Simulation summary

* β-silicon nitride [P6_3/m], aluminum–titanium defect pair (AlSi–TiSi), charge 0, spin 1/2, about C1 symmetry, nucleus: N with 3 Si at 1.74 to 1.76 Å, 2.86 Å from the atom with the most spin: r²SCAN on HSE06 geometries ¹⁴N nuclear quadrupole coupling constant -1.39 MHz, atomic spin population (Voronoi partitioning) 0.100 electrons
* gallium nitride, beryllium-for-gallium substitution (BeGa), charge 0, spin 1/2, about C3v symmetry, nucleus: N with 4 Ga at 1.95 Å, 2.99 Å from the atom with the most spin, mean of 3 alike: r²SCAN on HSE06 geometries ¹⁴N nuclear quadrupole coupling constant 0.25 MHz, atomic spin population (Voronoi partitioning) 0.050 electrons
* aluminum nitride, magnesium–vacancy defect pair (MgAl–VN), charge -1, spin 1/2, about Cs symmetry, nucleus: N with 4 Al at 1.88 to 1.90 Å, 1.9 Å from the atom with the most spin, mean of 2 alike: r²SCAN on HSE06 geometries ¹⁴N nuclear quadrupole coupling constant 0.15 MHz, atomic spin population (Voronoi partitioning) 0.024 electrons